Simulation summary

NiGaGe (space group F-43m) was studied in r²SCAN, where its smallest zone-centre mode Grüneisen parameter γi (ω > 50 cm⁻¹) equals 2.20, its mode Grüneisen parameter γi for the highest zone-centre optical mode equals 2.30, its pressure coefficient of the highest zone-center phonon frequency equals 4.34 cm⁻¹ per GPa, its ω_max(Γ) without LO-TO splitting equals 224 cm⁻¹, its Raman pressure coefficient ∂ω/∂p (highest-frequency Raman line) equals 4.34 cm⁻¹ per GPa and its bulk modulus from hydrostatic compression equals 118 GPa. Within r²SCAN, V5Si3 (space group I4/mcm) is found to have a smallest zone-centre mode Grüneisen parameter γi (ω > 50 cm⁻¹) of 0.66, a mode Grüneisen parameter γi for the highest zone-centre optical mode of 1.83, a pressure coefficient of the highest zone-center phonon frequency of 4.90 cm⁻¹ per GPa, an ω_max(Γ) without LO-TO splitting of 554 cm⁻¹, a Raman pressure coefficient ∂ω/∂p (highest-frequency Raman line) of 3.30 cm⁻¹ per GPa and a bulk modulus from hydrostatic compression of 207 GPa. Be2Mn2Al3Rh5Se16 (space group P2) was studied in r²SCAN, where its smallest zone-centre mode Grüneisen parameter γi (ω > 50 cm⁻¹) equals -0.19, its mode Grüneisen parameter γi for the highest zone-centre optical mode equals 2.17, its pressure coefficient of the highest zone-center phonon frequency equals 10.72 cm⁻¹ per GPa, its ω_max(Γ) without LO-TO splitting equals 424 cm⁻¹, its Raman pressure coefficient ∂ω/∂p (highest-frequency Raman line) equals 10.72 cm⁻¹ per GPa and its bulk modulus from hydrostatic compression equals 86 GPa. Within r²SCAN, Ti5Ge3 (space group P63/mcm) is found to have a smallest zone-centre mode Grüneisen parameter γi (ω > 50 cm⁻¹) of 0.61, a mode Grüneisen parameter γi for the highest zone-centre optical mode of 1.61, a pressure coefficient of the highest zone-center phonon frequency of 4.40 cm⁻¹ per GPa, an ω_max(Γ) without LO-TO splitting of 379 cm⁻¹, a Raman pressure coefficient ∂ω/∂p (highest-frequency Raman line) of 3.51 cm⁻¹ per GPa and a bulk modulus from hydrostatic compression of 139 GPa. Within r²SCAN, Pt3Ge2 (space group Pnma) is found to have a smallest zone-centre mode Grüneisen parameter γi (ω > 50 cm⁻¹) of 1.64, a mode Grüneisen parameter γi for the highest zone-centre optical mode of 1.70, a pressure coefficient of the highest zone-center phonon frequency of 2.32 cm⁻¹ per GPa, an ω_max(Γ) without LO-TO splitting of 245 cm⁻¹, a Raman pressure coefficient ∂ω/∂p (highest-frequency Raman line) of 2.32 cm⁻¹ per GPa and a bulk modulus from hydrostatic compression of 180 GPa. Within r²SCAN, chalcopyrite CuAlSe2 (space group I-42d) is found to have a smallest zone-centre mode Grüneisen parameter γi (ω > 50 cm⁻¹) of -0.97, a mode Grüneisen parameter γi for the highest zone-centre optical mode of 1.17, a pressure coefficient of the highest zone-center phonon frequency of 5.95 cm⁻¹ per GPa, an ω_max(Γ) without LO-TO splitting of 367 cm⁻¹, a Raman pressure coefficient ∂ω/∂p (highest-frequency Raman line) of 5.95 cm⁻¹ per GPa and a bulk modulus from hydrostatic compression of 72 GPa. Within r²SCAN, Tm4B6O15 (space group C2/c) is found to have a smallest zone-centre mode Grüneisen parameter γi (ω > 50 cm⁻¹) of 0.35, a mode Grüneisen parameter γi for the highest zone-centre optical mode of 0.59, a pressure coefficient of the highest zone-center phonon frequency of 4.16 cm⁻¹ per GPa, an ω_max(Γ) without LO-TO splitting of 1215 cm⁻¹, a dω/dP of the highest-frequency Raman mode of 3.61 cm⁻¹ per GPa and a bulk modulus from hydrostatic compression of 172 GPa.